Calculated properties

Calculations on the reaction O-Mn(C5H5)* + H2 → O-MnH* + CpH (co-reactant's ligand exchange; following O-H* + MnCp2 → O-Mn(C5H5)* + CpH; the grafted Mn is bonded to one O and one OH of the surface) on α-cristobalite SiO2(101) with 4.9 single silanols per nm² (1.63 nm² cell) with ωB97M-V//r²SCAN+rVV10 (remark: not checked against measurements; a second program differs on some of this step's energies; the reference surface isn't in its lowest form; the reference surface relaxed to a lower form) yield a reaction energy with both reactants and products at infinite separation of 1.15 eV, a reaction energy to the adsorbed product state, referenced to the separated reactants, before desorption of 0.43 eV and a product desorption energy of 0.72 eV.
With binary-encounter-Bethe (BEB) theory on G0W0 levels//ωB97X-D3(BJ), we obtain for gaseous TiF4(SMe2) (name: (dimethyl sulfide)tetrafluorotitanium) (remark: not checked against measurements) a maximum total electron-impact ionization cross section of 17.1 Å² and a position of the maximum in the electron ionisation cross-section of 92 eV.
With r²SCAN, we obtain for C(i) diffusion in Au (Fm-3m, No. 225) (at the top of the highest barrier on the 3D diffusion pathway, 3 Au neighboring C) a lower local-mode energy ħω_⊥ of carbon transverse to the path (frozen host) of 67 meV and an upper local-mode energy ħω_⊥ of carbon transverse to the path (frozen host) of 67 meV.
With r²SCAN with semicore states, we obtain for a Zn atom (bonded to 4 O at 1.95 to 2.13 Å) in a-GaZnO (Ga:Zn = 1:1) (melt-quench model no. 6, without defects) (remark: such values missed their lab check; a learned potential made the glass) an electric quadrupole interaction constant C_Q(⁶⁷Zn) of 20.1 MHz.
With RPBE on rescaled rev-vdW-DF2 geometries, we obtain for Ru in place of one Mo atom 4.6 Å below the Mo/Si-terminated tetragonal MoSi2(110) surface (remark: the same calculation in rev-vdW-DF2 missed its lab check on pure metals) a Ru_Mo defect formation energy with chemical potentials from solid Ru and solid Mo of 0.37 eV.
With PBEsol on HSE06 geometries, we obtain for La on the Hf site neighboring a H interstitial defect in zircon-type HfSiO4 (charge +2, spin 1, about C1 symmetry, nucleus: La with 8 O at 2.33 to 2.47 Å and 1 H at 2.65 Å, part of the defect, 4.78 Å from the atom with the most spin) (remark: the defect's images may have set the spin's place) a net unpaired spin inside the atomic Voronoi polyhedron of 0.013 electrons.
Calculations on the Si3H8* → SiH3SiH2SiH2* + H* reaction on CO-precovered (6.2 CO/nm²) RuSi(110) of CsCl type with Ru/Si termination (lateral cell area: 0.97 nm²) with r²SCAN+rVV10//rev-vdW-DF2 (remark: the same calculation in rev-vdW-DF2 missed its lab check on clean surfaces' barriers; it may split as it lands) yield a transition-state energy relative to the adsorbed reactant of 0.60 eV.
Calculations on an In atom (bonded to 5 O; to 6 O without the defect; 2.35 Å from the defect) at an O vacancy holding one H (charge -1; as H on metal; the missing O was bonded to 2 In and 1 Ga; nearest metals Ga at 1.9 Å, In at 2.1 Å, In at 2.3 Å, In at 3.2 Å and Ga at 3.3 Å) in amorphous In-Ga oxide (In:Ga = 2:1) with LAK on r²SCAN geometries (remark: such values missed their lab check, which had only other elements; a learned potential made the glass; metals trap two of the electrons, and in HSE06 such forms are almost never as stable as charge +1) yield a QCC C_Q for In-115 of 187 MHz.
With transition-state theory on r²SCAN+rVV10, we obtain for one Si atom on suspended graphene with a hexagonal hexavacancy whose 6 edge carbons are substituted with O (remark: not checked against measurements; bonds of the sheet break open; assumes that the spin changes freely; rough, by a factor of ten or more; no tunnelling) a log₁₀ of the rate in s⁻¹ of crossing the membrane's permeation barrier from the landing site (T = 25 °C) of -32.6, a decadic log of the Arrhenius prefactor (s⁻¹) for penetration from where it lands at 25 °C of 13.2, a log₁₀ of the rate in s⁻¹ of crossing the membrane's permeation barrier from the landing site (T = 400 °C) of -7.1 and a decadic log of the Arrhenius prefactor (s⁻¹) for penetration from where it lands at 400 °C of 13.2.
Calculations on an O atom (neighbours Zn at 2.03 Å (which has 5 O), In at 2.04 Å (4 O), In at 2.13 Å (5 O); 2.52 Å from the defect) at an O vacancy (charge +2; the missing O was bonded to 3 In; nearest metals In at 2.2 Å, In at 2.3 Å, In at 2.6 Å, Ga at 3.3 Å and Zn at 3.7 Å) in amorphous InGaZnO4 of low density (4.75 g/cm³) (1 eV broadening, energy scale calibrated to ZnO's measured peak) with r²SCAN with a full core hole (remark: not checked against measurements; a learned potential made the glass; includes a lasting rearrangement of the glass) yield an O K-edge absorption intensity at the top of peak 1 of 6 (as a cross section) of 0.35 Mb, a X-ray absorption cross-section σ at the 2nd of 6 O K-edge peaks of 0.84 Mb, an O K-edge absorption cross section at the 3rd of 6 peaks of 0.81 Mb, an absolute height of the 4th of 6 oxygen K-edge XAS peaks of 0.67 Mb, an absolute height of the 5th of 6 oxygen K-edge XAS peaks of 0.51 Mb and an absolute height of the 6th of 6 oxygen K-edge XAS peaks of 0.35 Mb.
Calculations on the transition state of the gas-phase ligand exchange Ni(CH2CHCH2)Cp + BCl3 → NiCpCl + BCl2CH2CHCH2 (singlet path, step 1 of 2) with ωB97X-D3(BJ) (remark: spin-contaminated) yield an imaginary frequency ν‡ (absolute value) of 153 cm^-1, a Hirshfeld group charge Q of the atoms originating from the first reactant of 0.54 e and a first-reactant net spin population, absolute value of 0.01.
With r²SCAN + T-matrix, we obtain for Bi on the As site in indium arsenide (InAs) (charge-neutral) (remark: not checked against measurements; the host's gap nearly or wholly closes in this functional) a first (lowest) phonon-scattering resonance frequency, from phase shifts, whether sharp or broad of 1.2 THz.